Relaxed structures from a DFT study of these cases:
- the reaction Si* + F* + HBr(g) → SiBr* + HF(g) at a top Si atom (originally bonded to 3 N and 1 F) on β-Si3N4(0001) with 6.0 F and 6.0 NH per nm²
- the reaction Si* + F* + SiBr4(g) → SiBr* + SiFBr3(g) at a top Si atom (originally bonded to 3 N and 1 F) on β-Si3N4(0001) with 6.0 F and 6.0 NH per nm²
- a top Si atom (originally bonded to 3 N and 1 F) carrying 1 Br (the surface has 1 F fewer) on β-Si3N4(0001) with 6.0 F and 6.0 NH per nm²

They can include metastable forms and reference structures, such as a clean host or a free molecule. Learned potentials proposed many of the starting structures, and made any amorphous part.

A slab (BrF8H27N60Si45), relaxed in r2SCAN+rVV10 with the first 60 atoms held:
141
Lattice="13.1581 0 0 -6.5791 11.3953 0 0 0 27.5" pbc="T T F"
H 10.907 0.976 6
H 6.859 1.361 6
H 1.971 1.461 6
H 4.328 4.775 6
H 0.28 5.159 6
H 8.55 5.26 6
H -2.251 8.573 6
H 6.859 8.958 6
H 1.971 9.058 6
H 4.546 1.866 6.36
H -0.657 2.727 6.36
H 9.269 3.005 6.359
H -2.033 5.664 6.36
H 5.922 6.525 6.36
H 2.689 6.803 6.359
H 4.546 9.463 6.36
H -0.657 10.323 6.36
H -3.89 10.602 6.359
N 8.772 0 7.197
Si 10.487 0.212 7.197
Si 7.731 1.379 7.197
Si 1.52 2.207 7.197
N -0.203 2.392 7.197
N 4.609 2.426 7.197
N 8.752 2.779 7.197
N 2.193 3.798 7.197
Si 3.908 4.011 7.197
Si 1.152 5.177 7.197
Si 8.099 6.006 7.197
N -1.97 6.225 7.197
N 6.376 6.191 7.197
N 2.173 6.577 7.197
N -4.386 7.597 7.197
Si -2.672 7.809 7.197
Si 7.731 8.975 7.197
Si 1.52 9.804 7.197
N -0.203 9.989 7.197
N 4.609 10.023 7.197
N -4.406 10.375 7.197
N 4.386 0 8.649
N 10.985 1.02 8.649
N 1.97 1.372 8.649
N 6.783 1.406 8.649
Si 5.059 1.591 8.649
Si -1.152 2.42 8.649
Si 9.251 3.586 8.649
N -2.193 3.799 8.649
N 4.406 4.818 8.649
N 0.203 5.205 8.649
N 8.549 5.171 8.649
Si -1.52 5.389 8.649
Si 5.427 6.218 8.649
Si 2.672 7.384 8.649
N 4.386 7.597 8.649
N -2.173 8.617 8.649
N 1.97 8.969 8.649
N 6.782 9.003 8.649
Si 5.059 9.188 8.649
Si -1.152 10.017 8.649
Si -3.908 11.183 8.649
N 8.772 0 10.102
Si 10.488 0.202 10.091
Si 7.738 1.384 10.091
Si 1.511 2.206 10.104
N -0.217 2.385 10.105
N 4.619 2.415 10.104
N 8.753 2.793 10.102
N 2.193 3.794 10.104
Si 3.909 4.001 10.091
Si 1.16 5.181 10.091
Si 8.089 6.01 10.092
N -1.963 6.213 10.102
N 6.362 6.188 10.103
N 2.178 6.59 10.103
N -4.386 7.598 10.104
Si -2.669 7.799 10.091
Si 7.739 8.983 10.091
Si 1.51 9.808 10.092
N -0.218 9.985 10.104
N 4.62 10.013 10.104
N -4.405 10.394 10.102
N 10.947 1.029 11.535
N 6.793 1.368 11.534
N 4.371 4.832 11.529
N 0.21 5.173 11.531
N 8.569 5.194 11.535
N -2.205 8.621 11.536
N 1.996 8.996 11.534
N 6.79 8.966 11.533
N 1.986 1.39 11.568
Si 5.078 1.589 11.57
Si -1.17 2.41 11.564
Si 9.24 3.6 11.568
Si -1.505 5.387 11.567
Si 5.417 6.207 11.568
Si 2.665 7.401 11.569
Si 5.075 9.187 11.57
Si -1.161 10.001 11.571
Si -3.91 11.191 11.572
N 4.388 0 11.673
N 10.959 3.8 11.664
N 4.385 7.598 11.672
N -0.157 2.374 12.943
N 4.623 2.51 12.94
N 8.686 2.742 12.943
N 6.435 6.15 12.945
N -1.965 6.295 12.945
N 2.103 6.549 12.943
N -0.14 9.948 12.946
N 4.614 10.1 12.944
N -4.446 10.302 12.929
Si 10.464 0.231 12.98
Si 7.726 1.348 12.98
Si 1.528 2.23 13.012
Si 3.888 4.033 12.973
Si 1.144 5.155 12.975
Si 8.121 6.006 12.983
Si -2.695 7.822 12.979
Si 7.726 8.93 12.975
Si 1.547 9.814 12.981
N 8.772 -0.001 13.132
N 2.194 3.809 13.102
N 8.772 7.583 13.136
H 4.661 1.996 13.812
H -0.634 2.57 13.814
H 9.116 3.035 13.811
H -1.938 5.771 13.811
H 5.967 6.384 13.811
H 2.535 6.837 13.813
H 4.655 9.582 13.813
H -0.606 10.186 13.812
H -3.946 10.526 13.781
F 6.766 8.918 14.247
F 10.925 1.073 14.253
F 6.767 1.326 14.253
F 4.337 4.873 14.25
F 0.194 5.125 14.253
F 8.617 5.183 14.255
F -2.238 8.668 14.252
F 2.048 8.996 14.254
Br 2.063 1.319 14.993
